Simulation summary

Formula	Space group	Theory	Result
Rb2Hg3Sn2S8	P21/c	r2SCAN+rVV10	mean Bader basin volume (Rb) 28.0 Å³; mean Bader basin volume (Hg) 25.8 Å³; mean Bader basin volume (Sn) 18.3 Å³; mean Bader basin volume (S) 32.4 Å³
La3Cu3As4	I-43d	r2SCAN	mean Bader basin volume (La) 20.9 Å³; mean Bader basin volume (Cu) 14.3 Å³; mean Bader basin volume (As) 26.2 Å³